r2SCAN shifted to the HSE06 gap + spin-orbit coupling predicts that AgBiCdF₆ (space group P6̄) has a RI at 589 nm (polarization ⊥ c) of 1.82 and an index of refraction for c-polarized light (589 nm) of 1.84.
r2SCAN shifted to the HSE06 gap gives Pm3AgO6 (space group P-1) a refractive index for 589 nm light polarised at an angle of 40° to the a-axis of 2.04, a n at 589 nm along the indicatrix axis 33° from the crystallographic c axis of 2.47 and a n(589 nm) at 21° from the b axis of 2.62.
r2SCAN+rVV10 shifted to the HSE06 gap gives C₁₂H₇Br₂N (space group P2₁) a refractive index along the a axis at 589 nm of 1.71, a refractive index for 589 nm light polarised parallel to the b-axis of 2.01 and an index of refraction for c-polarized light (589 nm) of 2.36.
r2SCAN+U shifted to the HSE06 gap gives La₂Ni₂O₅ (space group C2/c) a RI at 589 nm (close to the ab-plane normal) of 2.32, a refractive index for 589 nm light polarised parallel to the b-axis of 2.38 and a refractive index for 589 nm light polarised at an angle of 7° to the a-axis of 2.43.
r2SCAN+rVV10 shifted to the HSE06 gap gives Cd₂(C₄O₄)(OH)₂ (space group Pbca) a refractive index along the a axis at 589 nm of 1.94, a refractive index for 589 nm light polarised parallel to the b-axis of 2.03 and an index of refraction for c-polarized light (589 nm) of 1.76.
r2SCAN shifted to the HSE06 gap + spin-orbit coupling predicts that K6Po2Se (space group Immm) has a refractive index along the a axis at 589 nm of 2.21, a refractive index for 589 nm light polarised parallel to the b-axis of 2.27 and an index of refraction for c-polarized light (589 nm) of 2.25.
r2SCAN+rVV10 shifted to the HSE06 gap predicts that RbSi₃As₃ (space group Pbam) has a refractive index along the a axis at 589 nm of 3.20, a refractive index for 589 nm light polarised parallel to the b-axis of 3.04 and an index of refraction for c-polarized light (589 nm) of 3.45.
r2SCAN+rVV10 shifted to the HSE06 gap predicts that Rb₂Mg₃SiAs₄ (space group C222) has a refractive index along the a axis at 589 nm of 3.11, a refractive index for 589 nm light polarised parallel to the b-axis of 3.00 and an index of refraction for c-polarized light (589 nm) of 3.13.